- CoPdPt2 [R-3m, No. 166]: DFT (r2SCAN) optical absorption per unit volume of a small spherical particle in water between 400 and 700 nm 13 μm²/μm³, optical absorption per unit volume of a small spherical particle in water between 700 and 1350 nm 2.5 μm²/μm³
- AuCo2Hf [P4/mmm, No. 123]: DFT (r2SCAN) optical absorption per unit volume of a small spherical particle in water between 400 and 700 nm 7.8 μm²/μm³, optical absorption per unit volume of a small spherical particle in water between 700 and 1350 nm 2.4 μm²/μm³
- Mg2Sc [P6/mmm, No. 191]: DFT (r2SCAN) optical absorption per unit volume of a small spherical particle in water between 400 and 700 nm 32 μm²/μm³, optical absorption per unit volume of a small spherical particle in water between 700 and 1350 nm 5.1 μm²/μm³
- Co2GaMg [P4/mmm, No. 123]: DFT (r2SCAN) optical absorption per unit volume of a small spherical particle in water between 400 and 700 nm 17 μm²/μm³, optical absorption per unit volume of a small spherical particle in water between 700 and 1350 nm 4.9 μm²/μm³
- BiGa2In8 [C2/m, No. 12]: DFT (r2SCAN) optical absorption per unit volume of a small spherical particle in water between 400 and 700 nm 5.2 μm²/μm³, optical absorption per unit volume of a small spherical particle in water between 700 and 1350 nm 1.2 μm²/μm³
- HfPd5Si [P4/mmm]: DFT (r2SCAN) optical absorption per unit volume of a small spherical particle in water between 400 and 700 nm 10 μm²/μm³, optical absorption per unit volume of a small spherical particle in water between 700 and 1350 nm 2.7 μm²/μm³
- Bi3In7 [Cmmm, No. 65]: r2SCAN+rVV10 optical absorption per unit volume of a small spherical particle in water between 400 and 700 nm 7.9 μm²/μm³, optical absorption per unit volume of a small spherical particle in water between 700 and 1350 nm 1.4 μm²/μm³
- Ag2CuPt5 [I4/mmm, No. 139]: DFT (r2SCAN) optical absorption per unit volume of a small spherical particle in water between 400 and 700 nm 14 μm²/μm³, optical absorption per unit volume of a small spherical particle in water between 700 and 1350 nm 2.8 μm²/μm³
- As2Sb [C2/m, No. 12]: r2SCAN+rVV10 optical absorption per unit volume of a small spherical particle in water between 400 and 700 nm 9.8 μm²/μm³, optical absorption per unit volume of a small spherical particle in water between 700 and 1350 nm 6.2 μm²/μm³
- Mn2Co4GaSi [R-3m]: DFT (r2SCAN) optical absorption per unit volume of a small spherical particle in water between 400 and 700 nm 7.8 μm²/μm³, optical absorption per unit volume of a small spherical particle in water between 700 and 1350 nm 6.9 μm²/μm³
- TaTi3 [Cmcm, No. 63]: DFT (r2SCAN) optical absorption per unit volume of a small spherical particle in water between 400 and 700 nm 12 μm²/μm³, optical absorption per unit volume of a small spherical particle in water between 700 and 1350 nm 4.7 μm²/μm³
- La3O4Te [P4/mmm, No. 123]: DFT (r2SCAN) optical absorption per unit volume of a small spherical particle in water between 400 and 700 nm 3.0 μm²/μm³, optical absorption per unit volume of a small spherical particle in water between 700 and 1350 nm 26 μm²/μm³
- Al2MnPd3 [P4/mmm, No. 123]: DFT (r2SCAN) optical absorption per unit volume of a small spherical particle in water between 400 and 700 nm 24 μm²/μm³, optical absorption per unit volume of a small spherical particle in water between 700 and 1350 nm 5.6 μm²/μm³
- Ni3Pt2Rh [P4/mmm, No. 123]: DFT (r2SCAN) optical absorption per unit volume of a small spherical particle in water between 400 and 700 nm 12 μm²/μm³, optical absorption per unit volume of a small spherical particle in water between 700 and 1350 nm 3.0 μm²/μm³
- PtRh6Ru [P4/mmm, No. 123]: DFT (r2SCAN) optical absorption per unit volume of a small spherical particle in water between 400 and 700 nm 6.3 μm²/μm³, optical absorption per unit volume of a small spherical particle in water between 700 and 1350 nm 1.4 μm²/μm³
- Sc5Si3 [P6_3/mcm, No. 193]: DFT (r2SCAN) optical absorption per unit volume of a small spherical particle in water between 400 and 700 nm 16 μm²/μm³, optical absorption per unit volume of a small spherical particle in water between 700 and 1350 nm 4.5 μm²/μm³
- In5LuRh [P4/mmm, No. 123]: DFT (r2SCAN) optical absorption per unit volume of a small spherical particle in water between 400 and 700 nm 14 μm²/μm³, optical absorption per unit volume of a small spherical particle in water between 700 and 1350 nm 4.8 μm²/μm³
- Ga5In3 [P4/mmm, No. 123]: DFT (r2SCAN) optical absorption per unit volume of a small spherical particle in water between 400 and 700 nm 2.4 μm²/μm³, optical absorption per unit volume of a small spherical particle in water between 700 and 1350 nm 0.59 μm²/μm³
- CrAl [P4/nmm]: DFT (r2SCAN) optical absorption per unit volume of a small spherical particle in water between 400 and 700 nm 7.8 μm²/μm³, optical absorption per unit volume of a small spherical particle in water between 700 and 1350 nm 2.2 μm²/μm³
- Ni2Sb3Te [Pm, No. 6]: DFT (r2SCAN) optical absorption per unit volume of a small spherical particle in water between 400 and 700 nm 11 μm²/μm³, optical absorption per unit volume of a small spherical particle in water between 700 and 1350 nm 4.1 μm²/μm³
- Ga8Pd3Sr3 [C2/m, No. 12]: DFT (r2SCAN) optical absorption per unit volume of a small spherical particle in water between 400 and 700 nm 18 μm²/μm³, optical absorption per unit volume of a small spherical particle in water between 700 and 1350 nm 4.2 μm²/μm³
- Sc4SeSiTe2 [P2/m, No. 10]: DFT (r2SCAN) optical absorption per unit volume of a small spherical particle in water between 400 and 700 nm 16 μm²/μm³, optical absorption per unit volume of a small spherical particle in water between 700 and 1350 nm 8.9 μm²/μm³
- Eu3GaP3 [Cmce, No. 64]: r2SCAN+rVV10 optical absorption per unit volume of a small spherical particle in water between 400 and 700 nm 8.7 μm²/μm³, optical absorption per unit volume of a small spherical particle in water between 700 and 1350 nm 6.5 μm²/μm³
- La2Ga2Si [C2/m]: DFT (r2SCAN) optical absorption per unit volume of a small spherical particle in water between 400 and 700 nm 16 μm²/μm³, optical absorption per unit volume of a small spherical particle in water between 700 and 1350 nm 5.9 μm²/μm³
- B2Mo2Ru5Si [P4/mbm, No. 127]: DFT (r2SCAN) optical absorption per unit volume of a small spherical particle in water between 400 and 700 nm 8.7 μm²/μm³, optical absorption per unit volume of a small spherical particle in water between 700 and 1350 nm 2.8 μm²/μm³
- BiPd4Sb [C2/m, No. 12]: DFT (r2SCAN) optical absorption per unit volume of a small spherical particle in water between 400 and 700 nm 18 μm²/μm³, optical absorption per unit volume of a small spherical particle in water between 700 and 1350 nm 5.7 μm²/μm³
- RhS2SeY4 [P2/m, No. 10]: DFT (r2SCAN) optical absorption per unit volume of a small spherical particle in water between 400 and 700 nm 18 μm²/μm³, optical absorption per unit volume of a small spherical particle in water between 700 and 1350 nm 14 μm²/μm³
- Au5NiZn6 [Immm, No. 71]: DFT (r2SCAN) optical absorption per unit volume of a small spherical particle in water between 400 and 700 nm 19 μm²/μm³, optical absorption per unit volume of a small spherical particle in water between 700 and 1350 nm 2.3 μm²/μm³
- Ba4PtAg2 [C2/m]: DFT (r2SCAN) optical absorption per unit volume of a small spherical particle in water between 400 and 700 nm 38 μm²/μm³, optical absorption per unit volume of a small spherical particle in water between 700 and 1350 nm 8.8 μm²/μm³
- Pt2RhSc4Zn [R-3m, No. 166]: DFT (r2SCAN) optical absorption per unit volume of a small spherical particle in water between 400 and 700 nm 26 μm²/μm³, optical absorption per unit volume of a small spherical particle in water between 700 and 1350 nm 6.2 μm²/μm³
- Ag2Al2Au3 [C2/m, No. 12]: DFT (r2SCAN) optical absorption per unit volume of a small spherical particle in water between 400 and 700 nm 15 μm²/μm³, optical absorption per unit volume of a small spherical particle in water between 700 and 1350 nm 4.6 μm²/μm³
- AuBPt3 [C2/m, No. 12]: DFT (r2SCAN) optical absorption per unit volume of a small spherical particle in water between 400 and 700 nm 21 μm²/μm³, optical absorption per unit volume of a small spherical particle in water between 700 and 1350 nm 4.1 μm²/μm³